clean Si(001)-2×1 whose outermost atomic layer is Ge, reaction Sn (adatom) + Ge (top layer) → Sn (top layer) + Ge (adatom) (an adatom's exchange into the top layer), 2.36 nm² surface cell by transition-state theory on r2SCAN+rVV10 (remark: not checked against measurements; a spin crossing wasn't calculated; its electronic state is in doubt) → base-10 logarithm of the barrier-crossing rate constant in s⁻¹ at 400 °C 5.1, base-10 logarithm of the barrier-crossing rate constant in s⁻¹ at 600 °C 6.9, base-10 logarithm of the barrier-crossing rate constant in s⁻¹ at 800 °C 8.0, base-10 logarithm of the barrier-crossing rate constant in s⁻¹ at 1000 °C 8.8